Simulation summary

ScPdCu (space group Cmcm) by DFT-HSE06 → density of states within about 0.2 eV of the Fermi energy 0.527 states/eV per atom
Sc4Co2Au, (0001)-oriented film, approximately 14 Å thick, indexed in the unit cell of the ordered structure by DFT-r2SCAN → density of states within about 0.2 eV of the Fermi energy 0.593 states/eV per atom
Mg6InBi5 (010) surface (space group P-1), t_film = 19.6 Å by BEEF-vdW → density of states within about 0.2 eV of the Fermi energy 0.321 states/eV per atom
Ca2RhZn3 (space group P63/mmc), (10-10) surface, 4.6 Å film by DFT-r2SCAN → density of states within about 0.2 eV of the Fermi energy 0.668 states/eV per atom
Nb2IrAl3 (10-10) surface (space group P6_3/mmc), t_film = 13.4 Å by DFT-r2SCAN → density of states within about 0.2 eV of the Fermi energy 0.459 states/eV per atom
Zr3VTe8 (space group R-3m), two-dimensional structure, number of layers: 2 by rVV10 → density of states within about 0.2 eV of the Fermi energy 0.520 states/eV per atom, spin polarization near the Fermi level 61.89 %, maximum local spin moment 1.665 μ_B
Tc2P3, (100)-oriented film, ~10 Å thick, outermost P replaced by Sb by DFT-PBEsol → density of states within about 0.2 eV of the Fermi energy 0.533 states/eV per atom
Ca2Pd3 (space group P4/mbm), (100) surface, 14.0 Å film by DFT-HSE06 → density of states within about 0.2 eV of the Fermi energy 0.266 states/eV per atom
inverse Heusler Fe2NiGa (110) surface, t_film = 8.0 Å by N12 → density of states within about 0.2 eV of the Fermi energy 0.817 states/eV per atom, spin polarization near the Fermi level -35.80 %, maximum local spin moment 2.601 μ_B
NiAu2In (space group I4/mmm) by DFT-PBEsol → density of states within about 0.2 eV of the Fermi energy 0.481 states/eV per atom, average vF 7.792 10⁵ m/s
Hf3Al2, (100)-oriented film, ~11 Å thick, outermost Al replaced by Sn by DFT-PBEsol → density of states within about 0.2 eV of the Fermi energy 0.992 states/eV per atom
V5Ru2 (space group C2/m) by DFT-PBEsol → density of states within about 0.2 eV of the Fermi energy 0.654 states/eV per atom
Fe4Pt4Ni (100) surface (space group I4/mmm), t_film = 16.1 Å by BEEF-vdW → density of states within about 0.2 eV of the Fermi energy 1.014 states/eV per atom, spin polarization near the Fermi level -60.43 %, maximum local spin moment 2.923 μ_B
La2Pd2Ge (space group P4/mbm) by DFT-HSE06 → density of states within about 0.2 eV of the Fermi energy 0.501 states/eV per atom
CaSn2Bi2 (space group Cmcm), (001) surface, 9.2 Å film by SG4 → density of states within about 0.2 eV of the Fermi energy 0.468 states/eV per atom
nickel monoboride (space group I4_1/amd) by DFT-PBEsol → density of states within about 0.2 eV of the Fermi energy 0.576 states/eV per atom
LaRuSn3 (space group I4mm), (100) surface, 9.5 Å film by r²SCAN+SOC (remark: doubtful) → density of states within about 0.2 eV of the Fermi energy 0.587 states/eV per atom
Ag3Zn3Ga2 (010) surface (space group C2/m), t_film = 5.1 Å by DFT-HSE06 → density of states within about 0.2 eV of the Fermi energy 0.255 states/eV per atom
D03 trimanganese silicide by WC (remark: doubtful) → density of states within about 0.2 eV of the Fermi energy 1.012 states/eV per atom, average vF 1.827 10⁵ m/s, spin polarization near the Fermi level 67.24 %, maximum local spin moment 2.165 μ_B; vs lab value: ordered moment 1.7 μB (DO3, for Mn, B site, neutron diffraction)
CaAu4Ag2 (101) surface (space group I4/mmm), t_film = 8.5 Å by DFT (LDA) → density of states within about 0.2 eV of the Fermi energy 0.303 states/eV per atom
Pt5Al (space group P4/mmm) by mBEEF → density of states within about 0.2 eV of the Fermi energy 1.091 states/eV per atom
TiRuFeAl (110) surface (space group F-43m), t_film = 6.3 Å by BEEF-vdW → density of states within about 0.2 eV of the Fermi energy 0.903 states/eV per atom, spin polarization near the Fermi level -34.91 %, maximum local spin moment 1.868 μ_B
CoNi2Al2 (001) surface (space group I4/mmm), t_film = 14.4 Å by DFT-HSE06 → density of states within about 0.2 eV of the Fermi energy 0.358 states/eV per atom
Nb6Mo (space group C2/m) by SOGGA → density of states within about 0.2 eV of the Fermi energy 1.253 states/eV per atom